- diffusion of the Si self-interstitial along the coincidence interface of C54 TiSi2(001) with Ru(0001), matched at 1:3 surface cells, rotated by 29.9°, Ru strained by 2% and 1.4%, with a the shortest axis and c the longest: r2SCAN (remark: this method missed its lab check; an idealized interface) defect segregation energy with respect to bulk TiSi2 (negative = bound) -0.37 eV
- diffusion of the Si self-interstitial along the coincidence interface of C54 TiSi2(001) with bcc Ta(110), matched at 6:15 surface cells, rotated by 10.7°, Ta strained by 1.6% and 0.2%, with a the shortest axis and c the longest: PBEsol (remark: the same calculation in r2SCAN missed its lab check; an idealized interface; metastable, as the host can rebuild around the defect) defect segregation energy with respect to bulk TiSi2 (negative = bound) -1.89 eV